DFT results

When the (10-10) surface of Li2RhPtGa4 [R-3m] (5.0 Å film) is calculated with AM05, the electron work function is 3.7 eV.
When a thin (100)-oriented layer of MoPt (approximately 9 Å in thickness, {0001}-oriented in the parent hexagonal frame, iron in place of the outermost molybdenum) is calculated with GGA-PBE, the electron work function is 4.8 eV.
We ran GGA-PBE on a thin (001)-oriented layer of FeMo₂ (film thickness ~13 Å, {110}-oriented with respect to the parent cubic axes, W in place of the outermost Mo) and found that its electron work function is 5.2 eV.
When a thin (311)-oriented layer of AuGe₂ (thickness ≈ 8 Å, Sn substituted for the outermost Ge) is calculated with vdW-DF-cx, the electron work function is 4.5 eV.
We ran GGA-PBEsol on the (110) facet of rocksalt tantalum carbide [Fm3̄m] (film thickness 14.3 Å) and found that its electron work function is 4.2 eV. As measured, TaC (Fm-3m) has a work function of 3.8 eV.
We ran GGA-PBE on the (101) surface of ThCr2Si2-type LaCo2P2 [I4/mmm] (7.1 Å film) and found that its electron work function is 4.0 eV.
When the (0001) facet of CIn [P6₃/mmc] (film thickness 5.0 Å) is calculated with WC, the electron work function is 4.5 eV.
When the (101̄0) facet of C₆Li [P6/mmm] (film thickness 3.7 Å) is calculated with GGA-PBEsol, the electron work function is 6.2 eV.
We ran GGA-PBEsol on the (111) facet of L12 AlZr₃ (film thickness 7.5 Å) and found that its electron work function is 4.1 eV.
When the (010) facet of orthorhombic nickel germanide (film thickness 3.4 Å) is calculated with DFT-LDA, the electron work function is 5.0 eV.
We ran GGA-PBEsol on the (101̄0) facet of Cd₃SSe₂ [P3̄m1] (film thickness 13.6 Å) and found that its electron work function is 4.5 eV.
When a sheet of H2CoO2 [P-3m1] (1 layer) is calculated with rev-vdW-DF2, the electron work function is 2.2 eV.
We ran PBE+D3(BJ) on a two-dimensional (2D) nanosheet of ordered In₀.₅Ga₀.₅O [P3m1] (1 ML) (remark: doubtful) and found that its electron work function is 4.5 eV.
When the (11-20) surface of Ti2SeS [P-6m2] (11.5 Å film) is calculated with r²SCAN, the electron work function is 3.8 eV.
We ran GGA-PBE on the (101) surface of Ta2Si [I4/mcm] (5.8 Å film) and found that its electron work function is 4.0 eV.
We ran GGA-PBE on the (100) facet of O₄VW [Cmmm] (film thickness 10.0 Å) and found that its electron work function is 4.6 eV.
When the (0001) surface of Mn3Ir [P63/mmc] (4.0 Å film) is calculated with DFT-LDA (remark: doubtful), the electron work function is 5.1 eV.
When a two-dimensional (2D) nanosheet of GeS₉Si₂Zn₃ is calculated with PBE+D3(BJ) (remark: doubtful), the electron work function is 6.6 eV.
We ran AM05 on the (100) facet of InNi₂Sb [Pmn2₁] (film thickness 5.7 Å) and found that its electron work function is 4.3 eV.
We ran GGA-PBE on the (11-20) surface of HfTaC2 [R-3m] (4.8 Å film) and found that its electron work function is 3.9 eV.
When a thin (101̄0)-oriented layer of niobium nitride (NbN) (thickness ≈ 8 Å, Ta substituted for the outermost Nb) is calculated with GGA-PBE, the electron work function is 4.0 eV.
When the (112̄0) facet of ordered PbS₀.₅Se₀.₅ [R3̄m] (film thickness 6.4 Å) is calculated with GGA-PBE (remark: doubtful: the cell's symmetry or starting geometry may have kept it from a lower structure), the electron work function is 4.3 eV.
When the (110) facet of AuIn [P4/mmm] (film thickness 5.3 Å) is calculated with r²SCAN, the electron work function is 4.3 eV.
When a two-dimensional (2D) nanosheet of SiSnTe [P4/nmm] (1 ML) is calculated with DFT-LDA, the electron work function is 5.2 eV.
We ran r²SCAN on the (001) facet of NbO₈Ti₂W [Immm] (film thickness 10.2 Å) and found that its electron work function is 4.1 eV.
We ran GGA-PBE on Ga(Si) in a sheet of silicon disulfide (SiS₂) (on 1 of 8 sublattice sites) and found that its electron work function is 6.5 eV.
We ran GGA-PBEsol on the (110) facet of B2 FeV (film thickness 8.0 Å) and found that its electron work function is 4.6 eV.
We ran r²SCAN+D4 on As(Te) in a sheet of copper monotelluride (CuTe) (on 1 of 16 sublattice sites) (remark: doubtful) and found that its electron work function is 4.7 eV.
When a (001) film of TiCu (about 12 Å thick) is calculated with GGA-PBE, the electron work function is 4.1 eV.
We ran RPBE on the (0001) facet of dhcp copper (film thickness 6.2 Å) and found that its electron work function is 4.7 eV. In experiments on Cu (phase not stated), the work function is 4.48 eV (mean of literature values, surface cleanliness less certain).
When the (0001) facet of Pt₂Si₃ [P6₃/mmc] (film thickness 12.0 Å) is calculated with GGA-PBE, the electron work function is 4.4 eV.
We ran GGA-PBE on the (100) facet of FeB-type titanium monosilicide (film thickness 12.9 Å) and found that its electron work function is 2.9 eV.